1. NiCuS4 (C2/c, monoclinic), ultrathin sheet, 1-layer: rVV10 (remark: doubtful: the average over energy may be far from the value at the Fermi level itself, and can even change the other way) density of states within about 0.2 eV of the Fermi level 0.555 states/eV per atom
2. Ru2PtAl3, slab cut parallel to the (101) plane, approx. thickness: 11 Å, orientation: {310} (parent cubic basis): BEEF-vdW density of states within about 0.2 eV of the Fermi level 0.500 states/eV per atom